Formula, Space group, Functional, Volume [Å^3/atom]
VSnO2, "R-3m, #166", r2SCAN meta-GGA, 13.5
BeAl2Te3Se, P1, OFR2, 26.8